DFT results

SiC [P63mc], interstitial Li at the single Shockley stacking fault (3,1) on (0001), 4H polytype, Zhdanov numbers counted towards the Si face, charge +1 by HSE06 on r2SCAN geometries (VASP) (remark: not checked against measurements; uncertain by about 0.005 eV from the potential step across the fault) -> energy of segregation from the guest's lower-energy side of the polar fault to its preferred site within or next to the fault (negative when bound) 0.014 eV
single substitutional Mn impurity in the surface plane of Ta(110) by RPBE on rescaled rev-vdW-DF2 geometries (remark: the same calculation in rev-vdW-DF2 missed its lab check on pure metals; a lower magnetic state may have been missed; reference state: a lower magnetic state may have been missed) -> segregation energy ΔE_seg referenced to a like site 4.6 Å beneath the surface (negative values favour this site) 0.07 eV
Ti [P63/mmc], Se on Ti's site at the I2 stacking fault on (0001) by PBEsol on r2SCAN geometries (remark: not checked against measurements; the reference site may not be converged) -> E_seg at the site nearest the fault plane, negative for binding -0.454 eV
aluminum [Fm-3m], Nb_Al at the (111) intrinsic stacking fault by RPBE on rescaled r2SCAN geometries (VASP) (remark: not checked against measurements; the reference site may not be converged) -> E_seg at the site nearest the fault plane, negative for binding -0.059 eV
ruthenium metal [P63/mmc], Be substituting for Ru at the (10-12) coherent twin boundary by PBEsol on r2SCAN geometries (remark: not checked against measurements; the reference site may not be converged) -> segregation energy at the smaller site in the fault plane (negative = bound) -1.052 eV
copper [Fm-3m], Li substituting for Cu at the (111) coherent twin boundary by PBEsol on r2SCAN geometries (remark: not checked against measurements) -> E_seg at the site nearest the fault plane, negative for binding -0.013 eV
In_Si defect 0.6 Å beneath the Ni-terminated (100) surface of δ-Ni2Si, b < a < c setting, In relaxes off-site by rev-vdW-DF2 (remark: this method missed its lab check on pure metals; run without spin, though it may be magnetic) -> segregation energy ΔE_seg referenced to a like site 3.5 Å beneath the surface (negative values favour this site) -1.00 eV
gallium(III) arsenide [F-43m], Te_As at the ESF on the (111) plane, charge state +1 by PBEsol on rescaled r2SCAN geometries (VASP) (remark: not checked against measurements; uncertain by about 0.005 eV from the potential step across the fault) -> dopant segregation energy at the site closest to the fault plane, taken from the side of the polar fault with the lower dopant energy, negative values meaning segregation is favored -0.017 eV, dopant segregation energy at the most favorable site near the fault, taken from the side of the polar fault with the lower dopant energy, negative values meaning segregation is favored -0.033 eV
F in place of one Ni atom 1.4 Å below the Al-terminated NiAl(100) surface, F relaxes off the site by RPBE on rescaled rev-vdW-DF2 geometries (remark: the same calculation in rev-vdW-DF2 missed its lab check on pure metals; metastable, as the impurity lies over 1 eV lower away from the site) -> segregation energy ΔE_seg referenced to a like site 4.3 Å beneath the surface (negative values favour this site) -0.11 eV
molybdenum [Im-3m], V_Mo at the (112) CTB (coherent twin boundary) by PBEsol on r2SCAN geometries (remark: not checked against measurements; the reference site may not be converged) -> E_seg at the site nearest the fault plane, negative for binding 0.182 eV, E_seg at the most stable site near the fault, negative for binding -0.343 eV
InAs [F-43m], P on As's site at the intrinsic stacking fault on (111), charge 0 by r2SCAN (VASP) (remark: not checked against measurements) -> E_seg at the site nearest the fault plane, negative for binding 0.000 eV, E_seg at the most stable site near the fault, negative for binding -0.001 eV
CdTe [F-43m], N on Te's site at the coherent twin boundary on (111), a rotation twin, charge -1 by r2SCAN (remark: not checked against measurements) -> dopant segregation energy at the site closest to the fault plane, taken from the side of the polar fault with the lower dopant energy, negative values meaning segregation is favored 0.018 eV, dopant segregation energy at the most favorable site near the fault, taken from the side of the polar fault with the lower dopant energy, negative values meaning segregation is favored 0.009 eV
N in place of one Ta atom 0.6 Å below the N-terminated ε-TaN(10-11) surface, relaxed N position: off-site by BEEF-vdW on rescaled rev-vdW-DF2 geometries (remark: the same calculation in rev-vdW-DF2 missed its lab check on pure metals; metastable, as the impurity lies over 1 eV lower away from the site; reference state: metastable, as a structure with a displaced host atom lies over 1 eV lower) -> segregation energy ΔE_seg referenced to a like site 3.7 Å beneath the surface (negative values favour this site) -3.91 eV
rhenium [P63/mmc], Ge_Re at the (0001) I2 stacking fault by RPBE on r2SCAN geometries (remark: not checked against measurements; the reference site may not be converged) -> E_seg at the site nearest the fault plane, negative for binding 0.208 eV, E_seg at the most stable site near the fault, negative for binding -0.008 eV
zinc(II) selenide [F-43m], Na_Zn at the (111) intrinsic stacking fault, charge state -1 by r2SCAN (remark: not checked against measurements) -> dopant segregation energy at the site closest to the fault plane, taken from the side of the polar fault with the lower dopant energy, negative values meaning segregation is favored -0.043 eV
As in place of one Nb atom 0.7 Å below the Si-terminated NbSi2(10-12) surface, As relaxes off the site by RPBE on rescaled rev-vdW-DF2 geometries (remark: the same calculation in rev-vdW-DF2 missed its lab check on pure metals; reference state: metastable, as a structure with a displaced host atom lies lower) -> segregation energy ΔE_seg referenced to a like site 4.1 Å beneath the surface (negative values favour this site) -2.69 eV
indium(III) nitride [P63mc], Sb substituting for N at an IDB*-type inversion domain boundary on (10-10), charge state 0 by HSE06 on r2SCAN geometries (remark: not checked against measurements) -> E_seg at the site nearest the fault plane, negative for binding 0.176 eV, E_seg at the most stable site near the fault, negative for binding -0.026 eV
Sb in place of one N atom in the top plane of the TiN(100) surface, relaxed Sb position: off-site by BEEF-vdW on rescaled rev-vdW-DF2 geometries (remark: the same calculation in rev-vdW-DF2 missed its lab check on pure metals; reference state: run without spin, though it may be magnetic) -> segregation energy ΔE_seg referenced to a like site 4.3 Å beneath the surface (negative values favour this site) -9.59 eV
C [Fd-3m], B on C's site at the coherent twin boundary on (111), charge -1 by HSE06 on r2SCAN geometries (remark: not checked against measurements) -> E_seg at the site nearest the fault plane, negative for binding -0.075 eV
Pt [Fm-3m], Zn on Pt's site at the coherent twin boundary on (111) by r2SCAN (remark: not checked against measurements) -> E_seg at the site nearest the fault plane, negative for binding 0.031 eV, E_seg at the most stable site near the fault, negative for binding -0.017 eV
boron nitride [F-43m], C_N at the (111) intrinsic stacking fault, charge state -1 by HSE06 on r2SCAN geometries (remark: not checked against measurements) -> dopant segregation energy at the site closest to the fault plane, taken from the side of the polar fault with the lower dopant energy, negative values meaning segregation is favored 0.020 eV, dopant segregation energy at the most favorable site near the fault, taken from the side of the polar fault with the lower dopant energy, negative values meaning segregation is favored -0.029 eV
CoSi(100) slab with one Ge atom substituted at the Co site 0.9 Å below its Co/Si-terminated surface, relaxed Ge position: off-site by BEEF-vdW on rescaled rev-vdW-DF2 geometries (remark: the same calculation in rev-vdW-DF2 missed its lab check on pure metals) -> segregation energy ΔE_seg referenced to a like site 4.3 Å beneath the surface (negative values favour this site) -2.78 eV
zinc(II) oxide [P63mc], Cu interstitial at the (0001) I1 stacking fault, charge state +1 by r2SCAN (remark: not checked against measurements) -> minimum segregation energy over sites in the planar fault, for the side of the polar fault on which the defect has the lower energy, negative if bound to the fault -0.193 eV
zinc telluride [F-43m], P substituting for Te at the (111) coherent twin boundary, rotational twin, charge state -1 by PBEsol on r2SCAN geometries (remark: not checked against measurements) -> dopant segregation energy at the site closest to the fault plane, taken from the side of the polar fault with the lower dopant energy, negative values meaning segregation is favored 0.029 eV, dopant segregation energy at the most favorable site near the fault, taken from the side of the polar fault with the lower dopant energy, negative values meaning segregation is favored 0.000 eV
tungsten [Im-3m], substitutional Pd on the W site at the maximum of the generalized stacking fault energy (GSFE) curve for 1/2[11-1] slip on the (112) plane by PBEsol on r2SCAN geometries (remark: not checked against measurements) -> E_seg at the site nearest the fault plane, negative for binding -1.255 eV
titanium disilicide [Fddd], substitutional Co on the Ti site at a stacking fault on the (001) plane, shift vector 1/4[110], axes chosen so that b is shortest, a intermediate and c longest by r2SCAN (remark: not checked against measurements) -> E_seg at the site nearest the fault plane, negative for binding -0.110 eV, E_seg at the most stable site near the fault, negative for binding -0.147 eV
niobium metal [Im-3m], substitutional W on the Nb site at the maximum of the generalized stacking fault energy (GSFE) curve for 1/2[1-11] slip on the (110) plane by PBEsol on r2SCAN geometries (remark: not checked against measurements) -> E_seg at the site nearest the fault plane, negative for binding 0.221 eV, E_seg at the most stable site near the fault, negative for binding -0.011 eV
RuAl(100) slab with one Ir atom substituted at the Ru site 1.3 Å below its Al-terminated surface by BEEF-vdW on rescaled rev-vdW-DF2 geometries (remark: the same calculation in rev-vdW-DF2 missed its lab check on pure metals; reference state: run without spin, though it may be magnetic) -> segregation energy ΔE_seg referenced to a like site 4.3 Å beneath the surface (negative values favour this site) 0.23 eV
Ge [P63/mmc], As on Ge's site at the I3 (T2) stacking fault on (0001), charge +1 by PBEsol on rescaled r2SCAN geometries (VASP) (remark: not checked against measurements) -> E_seg at the site nearest the fault plane, negative for binding -0.003 eV
aluminum nitride [P63mc], Bi replacing N at the I1 fault, (0001) plane,, charge state 0 by PBEsol on r2SCAN geometries (remark: not checked against measurements) -> E_seg at the site nearest the fault plane, negative for binding -0.310 eV
scandium trialuminide [Pm-3m], substitutional W on the Sc sublattice at an anti-phase boundary on (111), fault vector 1/2[1-10] by PBEsol on rescaled r2SCAN geometries (VASP) (remark: not checked against measurements; the reference site may not be converged) -> E_seg at the site nearest the fault plane, negative for binding -0.829 eV
metallic rhodium [Fm-3m], substitutional Li on the Rh site at the maximum of the generalized stacking fault energy (GSFE) curve for 1/6[11-2] slip on the (111) plane by PBEsol on r2SCAN geometries (remark: not checked against measurements) -> E_seg at the site nearest the fault plane, negative for binding -0.129 eV